First-principles data

a-Si3N4 with an areal density of 4.3 per nm² for NH2 and 4.3 per nm² for NH, reaction iPrOH → OiPr* + H* (by O-H scission, opening one of the surface's Si-N bonds; iPrOH = isopropanol), in-plane cell area 1.16 nm², pressure of the gas 10 Pa | transition-state theory on rev-vdW-DF2//r2SCAN+rVV10 (remark: this method missed its lab check on sticking probabilities; its edge-sharing tetrahedra may be unusually reactive; one patch of a glass that a learned potential made; the product can fall back, so it assumes a further step that takes 1 s; the slab has a lower form) | base-10 logarithm of the per-site net rate in s⁻¹ at 150 °C, assuming no competing reactions: -6.5 | base-10 logarithm of the per-site net rate in s⁻¹ at 250 °C, assuming no competing reactions: -5.5 | base-10 logarithm of the per-site net rate in s⁻¹ at 350 °C, assuming no competing reactions: -5.7 | base-10 logarithm of the per-site net rate in s⁻¹ at 450 °C, assuming no competing reactions: -6.7
bare W(110), reaction [C4H7O]* + Ru(tmm)(CO)3 → [C4H7O]Ru(tmm)(CO)2* + CO (Ru(tmm)(CO)3 = tricarbonyl(trimethylenemethane)ruthenium) at a full inhibitor layer of butanal (bound by butanal → C4H7O* + ½ H2; 4.0 per nm²), less one molecule per cell,, 1.48 nm² cell, gas at 10 Pa | transition-state theory on rev-vdW-DF2//r2SCAN+rVV10 (remark: not checked against measurements; from a constrained structure, not a true saddle; the product can fall back, so it assumes a further step that takes 1 s; with estimated vibrations) | base-10 logarithm of the per-site net rate in s⁻¹ at 150 °C, assuming no competing reactions: -9.3 | base-10 logarithm of the per-site net rate in s⁻¹ at 250 °C, assuming no competing reactions: -8.0 | base-10 logarithm of the per-site net rate in s⁻¹ at 350 °C, assuming no competing reactions: -6.7
bare Cu(111), reaction [C2H5O]* + Ru(EtCp)2 → EtCp* + [C2H5O]Ru(EtCp) (Ru(EtCp)2 = bis(ethylcyclopentadienyl)ruthenium) at a full inhibitor layer of ethanol (bound by EtOH → C2H5O* + ½ H2; 4.7 per nm²), 1.48 nm² cell, gas at 10 Pa | transition-state theory on r2SCAN+rVV10 (remark: not checked against measurements; from a constrained structure, not a true saddle; with estimated vibrations) | base-10 logarithm of the per-site net rate in s⁻¹ at 150 °C, assuming no competing reactions: -23.1 | base-10 logarithm of the per-site net rate in s⁻¹ at 250 °C, assuming no competing reactions: -18.5 | base-10 logarithm of the per-site net rate in s⁻¹ at 350 °C, assuming no competing reactions: -15.5
methylated a-SiO2 slab modeling SiOCH, bearing 2.8 Si-CH3 groups and 1.4 OH groups per nm², reaction O-H* + Ru(C6H6)(chd) → O-Ru(C6H6)(chd·H)* (Ru(C6H6)(chd) = (benzene)(1,3-cyclohexadiene)ruthenium) at a full inhibitor layer of (dimethylamino)trimethylsilane (bound by SiMe3(NMe2) + H* → SiC3H9* + C2H7N; 0.7 per nm²), in-plane cell area 1.45 nm², pressure of the gas 10 Pa | transition-state theory on optB88-vdW//r2SCAN+rVV10 (remark: not checked against measurements; one patch of a glass that a learned potential made; the product can fall back, so it assumes a further step that takes 1 s; the slab may have a lower form; with estimated vibrations) | base-10 logarithm of the per-site net rate in s⁻¹ at 150 °C, assuming no competing reactions: -12.7 | base-10 logarithm of the per-site net rate in s⁻¹ at 250 °C, assuming no competing reactions: -13.2 | base-10 logarithm of the per-site net rate in s⁻¹ at 350 °C, assuming no competing reactions: -13.6
hydrogen-terminated silicon (110) surface with one H atom on each topmost Si, reaction Si-H* + Si2H6 → Si-SiH2(SiH3)* + H2, in-plane cell area 1.25 nm², pressure of the gas 10 Pa | transition-state theory on optB88-vdW//r2SCAN+rVV10 (remark: r2SCAN+rVV10 missed its lab check on sticking probabilities; with estimated vibrations) | base-10 logarithm of the per-site net rate in s⁻¹ at 150 °C, assuming no competing reactions: -25.5 | base-10 logarithm of the per-site net rate in s⁻¹ at 250 °C, assuming no competing reactions: -20.3 | base-10 logarithm of the per-site net rate in s⁻¹ at 350 °C, assuming no competing reactions: -16.8 | base-10 logarithm of the per-site net rate in s⁻¹ at 450 °C, assuming no competing reactions: -14.3
non-crystalline TiO2 with 4.1 surface OH groups per square nanometer, reaction O-H* + Hf(NMe2)4 → O-Hf(NMe2)3* + HNMe2 (Hf(NMe2)4 = tetrakis(dimethylamido)hafnium) at a full inhibitor layer of trimethoxy(propyl)silane (bound by Si(nPr)(OMe)3 + H* → SiC5H13O2* + CH4O; 2.0 per nm²), in-plane cell area 1.46 nm², pressure of the gas 10 Pa | transition-state theory on r2SCAN+rVV10 (remark: not checked against measurements; from a constrained structure, not a true saddle; one patch of a glass that a learned potential made; other bonds change too; the top may be a constrained point on the way into the layer; with estimated vibrations) | base-10 logarithm of the per-site net rate in s⁻¹ at 150 °C, assuming no competing reactions: -4.9 | base-10 logarithm of the per-site net rate in s⁻¹ at 250 °C, assuming no competing reactions: -5.1 | base-10 logarithm of the per-site net rate in s⁻¹ at 350 °C, assuming no competing reactions: -5.2
clean TiN (100) facet, reaction [C5H4N]* + Ru(EtCp)(dmpd) → dmpd* + [C5H4N]Ru(EtCp)* (Ru(EtCp)(dmpd) = (2,4-dimethylpentadienyl)(ethylcyclopentadienyl)ruthenium) at a full inhibitor layer of pyridine (bound by pyridine → C5H4N* + ½ H2; 4.5 per nm²), in-plane cell area 1.78 nm², pressure of the gas 10 Pa | transition-state theory on optB88-vdW//r2SCAN+rVV10 (remark: not checked against measurements; from a constrained structure, not a true saddle; the final products' energy is unknown; with estimated vibrations) | base-10 logarithm of the per-site net rate in s⁻¹ at 150 °C, assuming no competing reactions: -80.0 | base-10 logarithm of the per-site net rate in s⁻¹ at 250 °C, assuming no competing reactions: -65.0 | base-10 logarithm of the per-site net rate in s⁻¹ at 350 °C, assuming no competing reactions: -54.8
amorphous Al2O3 with 7.2 OH per nm², reaction [C6H5N]H* + AlMe3 → [C6H5N]AlMe2* + CH4 (AlMe3 = trimethylaluminium) at a full inhibitor layer of aniline (bound by aniline + OH* → C6H6N* + H2O; 4.5 per nm²), 1.11 nm² cell, gas at 10 Pa | transition-state theory on ωB97M-V//r2SCAN+rVV10 (remark: not checked against measurements; one patch of a glass that a learned potential made; the slab has a lower form; with estimated vibrations) | base-10 logarithm of the per-site net rate in s⁻¹ at 150 °C, assuming no competing reactions: -21.4 | base-10 logarithm of the per-site net rate in s⁻¹ at 250 °C, assuming no competing reactions: -18.0 | base-10 logarithm of the per-site net rate in s⁻¹ at 350 °C, assuming no competing reactions: -15.6
bare Ru(0001), reaction HexSH → C6H13S* + H* (by S-H scission; HexSH = hexanethiol), 1.01 nm² cell, gas at 10 Pa | transition-state theory on rev-vdW-DF2//r2SCAN+rVV10 (remark: this method missed its lab check on sticking probabilities; a lower path may exist; with estimated vibrations) | base-10 logarithm of the per-site net rate in s⁻¹ at 150 °C, assuming no competing reactions: 4.4 | base-10 logarithm of the per-site net rate in s⁻¹ at 250 °C, assuming no competing reactions: 4.3 | base-10 logarithm of the per-site net rate in s⁻¹ at 350 °C, assuming no competing reactions: 4.3 | base-10 logarithm of the per-site net rate in s⁻¹ at 450 °C, assuming no competing reactions: 4.3
amorphous HfO2 with 6.7 OH per nm², reaction O-[C3H9Si]* + Hf(NMe2)4 → O-Hf(NMe2)3* + [C3H9Si]NMe2 (Hf(NMe2)4 = tetrakis(dimethylamido)hafnium) at a full inhibitor layer of chlorotrimethylsilane (bound by SiMe3Cl + H* → SiC3H9* + HCl; 2.5 per nm²), less one molecule per cell,, 1.19 nm² cell, gas at 10 Pa | transition-state theory on rev-vdW-DF2//r2SCAN+rVV10 (remark: not checked against measurements; from a constrained structure, not a true saddle; one patch of a glass that a learned potential made; other bonds change too; with estimated vibrations) | base-10 logarithm of the per-site net rate in s⁻¹ at 150 °C, assuming no competing reactions: -10.2 | base-10 logarithm of the per-site net rate in s⁻¹ at 250 °C, assuming no competing reactions: -9.7 | base-10 logarithm of the per-site net rate in s⁻¹ at 350 °C, assuming no competing reactions: -9.4
clean molybdenum (110) surface, reaction MoO2Cl2 → MoO2Cl* + Cl* at a full inhibitor layer of trimethylamine (bound by NMe3 → C3H8N* + ½ H2; 3.3 per nm²), in-plane cell area 1.54 nm², pressure of the gas 10 Pa | transition-state theory on r2SCAN+rVV10 (remark: not checked against measurements; the product can fall back, so it assumes a further step that takes 1 s; with estimated vibrations) | base-10 logarithm of the per-site net rate in s⁻¹ at 250 °C, assuming no competing reactions: -5.2 | base-10 logarithm of the per-site net rate in s⁻¹ at 400 °C, assuming no competing reactions: -4.0 | base-10 logarithm of the per-site net rate in s⁻¹ at 550 °C, assuming no competing reactions: -3.3
hydroxylated monoclinic ZrO2(-111) with 4.5 bridging OH nm⁻², reaction O-H* + HfCl4 → O-HfCl3* + HCl at a full inhibitor layer of butylphosphonic acid (bound by BuPO3H2 + OH* → PC4H10O3* + H2O; 4.5 per nm²), in-plane cell area 1.33 nm², pressure of the gas 10 Pa | transition-state theory on rev-vdW-DF2//r2SCAN+rVV10 (remark: not checked against measurements; from a constrained structure, not a true saddle; the final products' energy is unknown; the reference layer relaxed to a lower form; with estimated vibrations) | base-10 logarithm of the per-site net rate in s⁻¹ at 150 °C, assuming no competing reactions: -45.5 | base-10 logarithm of the per-site net rate in s⁻¹ at 250 °C, assuming no competing reactions: -36.9 | base-10 logarithm of the per-site net rate in s⁻¹ at 350 °C, assuming no competing reactions: -31.0